Calculated properties

Within DFT-HSE06, platinum replacing germanium in rutile germanium dioxide (No. 136) (charge +1, spin 1/2, about D2h symmetry, nucleus: Ge with 6 O at 1.87 to 1.93 Å, 3.47 Å from the atom with the most spin, mean of 4 alike) (remark: the isotropic part lacks core polarization) is found to have a principal ⁷³Ge hyperfine value (smallest in size) of 0.64 MHz, a principal ⁷³Ge hyperfine value (middle in size) of 0.72 MHz and a principal ⁷³Ge hyperfine value (largest in size) of 0.74 MHz. Within DFT-HSE06, In on Ge's site next to a vacancy of Ge in diamond-cubic Ge (Fd-3m) (at the measured lattice, charge 0, spin 1/2, about C2h symmetry, nucleus: Ge with 3 Ge at 2.45 to 2.49 Å and 1 In at 2.90 Å, 3.8 Å from the atom with the most spin, mean of 4 alike) (remark: probably depends on the cell's size; sensitive to the k-mesh; rough, as it's sensitive to the k-mesh; the isotropic part lacks core polarization) is found to have a principal ⁷³Ge hyperfine value (smallest in size) of -9.97 MHz, a principal ⁷³Ge hyperfine value (middle in size) of -10.2 MHz and a principal ⁷³Ge hyperfine value (largest in size) of -15.5 MHz. Within DFT-HSE06, cobalt at an interstitial site in zinc-blende Si0.5Ge0.5 (an ordered alloy, charge 0, spin 3/2, about Td symmetry, nucleus: Ge with 4 Si at 2.40 to 2.41 Å, 4.86 Å from the atom with the most spin, mean of 4 alike) (remark: the isotropic part lacks core polarization) is found to have a principal ⁷³Ge hyperfine value (smallest in size) of -9.71 MHz, a principal ⁷³Ge hyperfine value (middle in size) of -9.71 MHz and a principal ⁷³Ge hyperfine value (largest in size) of -10.2 MHz. Within DFT-HSE06, the magnesium-germanium pair (Mg_Al–Ge_Al) in corundum (alumina) (charge -1, spin 1/2, about C3 symmetry, nucleus: Ge with 6 O at 2.02 to 2.04 Å, part of the defect and with the most spin) (remark: this charge is never the stable one; the isotropic part lacks core polarization) is found to have a principal ⁷³Ge hyperfine value (smallest in size) of -1589 MHz, a principal ⁷³Ge hyperfine value (middle in size) of -1589 MHz and a principal ⁷³Ge hyperfine value (largest in size) of -1596 MHz. Be on Ga's site next to Ge on Ga's site in β-Ga2O3 (C2/m) (charge +1, spin 1/2, on the Ga site with 4 O at a mean 1.84 Å and the Ga site with 4 O at a mean 1.84 Å, about C1 symmetry, nucleus: Ge with 4 O at 1.76 to 1.78 Å, part of the defect, 3.35 Å from the atom with the most spin) was studied in DFT-HSE06 (remark: the isotropic part lacks core polarization), where its principal ⁷³Ge hyperfine value (smallest in size) equals 0.14 MHz, its principal ⁷³Ge hyperfine value (middle in size) equals 0.32 MHz and its principal ⁷³Ge hyperfine value (largest in size) equals 0.33 MHz.